{"compound": "4H-carborundum", "space_group": "P6₃mc, hexagonal", "system": "Oᵢ defect, 4H structure, charge state -2, defect density 1e20 cm^-3, orientationally averaged, electron-phonon scattering not included", "method": "PBEsol (partly with r2SCAN force constants) + T-matrix and Boltzmann transport", "remark": "the same calculation in r2SCAN missed its lab check on dopants that give free carriers; the defect's scattering is probably a little low", "lattice thermal conductivity κL at 200 K [W/m-K]": 443, "lattice thermal conductivity κL at 400 K [W/m-K]": 180, "lattice thermal conductivity κL at 600 K [W/m-K]": 117}
{"compound": "bare copper(111)", "system": "reaction C2H5O* → C2H5* + O* at a full inhibitor layer of ethanol (bound by EtOH → C2H5O* + ½ H2; 4.7 per nm²), simulation cell cross-section 1.48 nm²", "method": "optB88-vdW//r2SCAN+rVV10", "remark": "r2SCAN+rVV10 missed its lab check on layers' densities and losses", "activation energy Ea [eV]": 1.70}
{"compound": "surface reaction SiClI_ads → SiI_ads + Cl_ads on NiSi(111), Ni/Si termination", "method": "rev-vdW-DF2", "remark": "this method missed its lab check; the surface itself rearranges; a bond is so stretched that an adsorbate may be little more than its pieces; no saddle, as the path falls straight to the products; further bonds break past the saddle", "peak energy of the proposed reaction pathway with respect to the adsorbed reactant [eV]": 0.16}
{"compound": "oxidative addition CuCl(g) + CH₃CH₂I(g) → Cu(C₂H₅)ClI(g)", "method": "r2SCAN-D4//ωB97X-D3(BJ)", "remark": "the same calculation in ωB97M-V missed its lab check on activation energies; a lower saddle may exist; backside and radical paths weren't searched", "activation enthalpy at 298 K relative to the separated reactants on the triplet surface [kJ/mol]": 105.4}
{"compound": "the reaction CH3CH2CH2C* → CH3CH2CHC* + H* on Ru(10-15)", "method": "harmonic transition-state theory on rev-vdW-DF2", "remark": "this method missed its lab check on barriers", "log10 of the forward rate constant in s⁻¹ at 200 °C": 9.3, "log10 of the forward rate constant in s⁻¹ at 300 °C": 9.9, "log10 of the forward rate constant in s⁻¹ at 400 °C": 10.3, "300 °C reverse rate constant per site at unit coverages, log10(k/s⁻¹)": 5.5}
{"compound": "scission of the Si-N bond of Si(OH)₃-NHSiH₃ (a Si3N4 model cluster) by HF₂⁻ in aqueous solution", "system": "extra explicit waters: 3, etchant: 1 M, mechanism: associative", "method": "ωB97M-V/SMD//B3LYP-D4", "remark": "this method missed its lab check", "electronic energy change on forming the reactant complex from the isolated reactants [kJ/mol]": -56.6, "ΔE_elec of TS1 (Si–F formation, H transfer) vs. separated reactants [kJ/mol]": -22.3, "ΔE_elec of the first intermediate (adduct) vs. separated reactants [kJ/mol]": -45.3, "relative electronic energy of TS2 (2 H transfers, separated reactants as zero) [kJ/mol]": -22.1, "electronic energy change on forming the second intermediate (an adduct) from the isolated reactants [kJ/mol]": -84.2, "electronic energy of the third transition state (Si–N bond breaking) with respect to the separated reactants [kJ/mol]": -62.8}
{"compound": "1,3-cyclohexadiene overlayer on rhodium(211)", "system": "1.78 nm² cell, chd: 1,3-cyclohexadiene", "method": "r2SCAN+rVV10//rev-vdW-DF2", "remark": "not checked against measurements; the slab's lower magnetic state isn't used", "average adsorption energy per adsorbate at a coverage of 0.6 nm⁻² (negative if bound) [eV]": -3.31, "average adsorption energy per adsorbate at a coverage of 1.1 nm⁻² (negative if bound) [eV]": -3.28, "average adsorption energy per adsorbate at a coverage of 1.7 nm⁻² (negative if bound) [eV]": -3.24, "average adsorption energy per adsorbate at a coverage of 2.2 nm⁻² (negative if bound) [eV]": -3.21, "average adsorption energy per adsorbate at a coverage of 3.4 nm⁻² (negative if bound) [eV]": -2.28}
{"compound": "free-standing (111) slab of polar orthorhombic (Pca21) Hf₀.₅Zr₀.₅O₂ with 3 cation layers", "system": "polarization along c, alternating Hf and Zr planes, 1 F⁻ adsorbed on the positive surface and as many O replaced by F on the negative surface per 45 Å² cell", "method": "r2SCAN+rVV10", "remark": "not checked against measurements", "surface formation energy (mean of both faces, relative to the crystal and free HF and H2O at 0 K) [J/m²]": 1.1, "ΔE vs. bulk m-phase (P21/c) and free HF and H₂O at 0 K [meV per cation]": 537.6, "relative energy of the parent bulk polymorph, referenced to bulk monoclinic P21/c [meV per cation]": 38.7, "energy change relative to the clean slab per surface charge pair added, with HF uptake and H₂O release (negative if favourable) [eV]": -3.039, "E_vac(P+ face) − E_vac(P− face) [eV]": 0.38, "ionisation potential shift relative to the clean slab (measured from the bulk valence band maximum, averaged over the two faces) [eV]": 0.12}